First-principles data

r²SCAN+SOC run on Y₄SbAsSe₂ (space group P2/m), neutral missing Y atom (v_Y) (next to 2 As, 1 Sb and 3 Se), 32-atom cell finished: density of states N(E) averaged over approximately EF ± 0.4 eV = 0.283 states/eV per atom
HSE06 run on Sr₃Zn₂Sn₄ (space group C2/m), Sb dopant on a Sn site (Sb_Sn) (3-fold site), 1 in 12 finished: density of states N(E) averaged over approximately EF ± 0.4 eV = 0.219 states/eV per atom
HSE06 run on TiPo (space group P6₃/mmc), Hf dopant on a Ti site (Hf_Ti), 25% Hf finished: density of states N(E) averaged over approximately EF ± 0.4 eV = 0.501 states/eV per atom
r²SCAN+SOC run on Zr₄C₂PSe (space group P6̄m2) finished: density of states N(E) averaged over approximately EF ± 0.4 eV = 0.333 states/eV per atom
GGA-PBEsol run on La₂Co₂GeSi (space group P4mm), neutral interstitial Si (Siᵢ), 24-atom cell finished: density of states N(E) averaged over approximately EF ± 0.4 eV = 0.762 states/eV per atom, spin polarization P close to the Fermi level = 2.28 %, net spin magnetisation per cell = 2.571 μ_B, highest spin magnetic moment among all atomic sites = 0.569 μ_B
r²SCAN run on TaPdCu₄ (space group F4̄3m), Pt dopant on a Pd site (Pt_Pd), 1 in 4 finished: density of states N(E) averaged over approximately EF ± 0.4 eV = 0.439 states/eV per atom
r²SCAN+SOC run on MgHfPtZn (space group F-43m), neutral N interstitial, 32-atom cell finished: density of states N(E) averaged over approximately EF ± 0.4 eV = 0.328 states/eV per atom
vdW-DF-cx run on Sc4CNSeS (space group P2/m) finished: density of states N(E) averaged over approximately EF ± 0.4 eV = 0.274 states/eV per atom